Computed values

crystal & space group & case & method & result & experiment \\
\hline
YSc2In3N6 & C2/m & +0.5% biaxial strain in the (010) plane & PBEsol & volume 12.4 Å³ per atom & - \\
NiCo$_{4}$Si$_{10}$ & C2/m & - & PBE & shortest distance from Si to its first shell of neighbours 2.297 Å; longest distance from Si to its first shell of neighbours 2.719 Å & - \\
YNbO$_{4}$ (yttrium niobate) & P$\bar{4}$m2 & - & GW (G0W0@PBE) & calculated smallest direct gap 3.114 eV & YNbO4 (C2/c): band gap 4.1 eV \\
MoP (molybdenum phosphide) & P6$_{3}$/mmc & NiAs-type before relaxation & PBEsol & density 7.468 g/cm³; mean distance to the nearest neighbour 2.440 Å; lattice constant a 3.191 Å; lattice constant c 6.402 Å; shortest distance from Mo to another atom 2.440 Å & MoP (hexagonal, P-6m2): density 7.34 g/cm³ (298 K) \\